Calculated properties

1. NaSc3HgSbAs3 in R3m: revTPSS (remark: doubtful: it includes the strain energy of another functional's geometry) energy relative to the composition-weighted average of NaSc3HgSb4 and NaSc3HgAs4 in their P-43m forms 0.323 meV/atom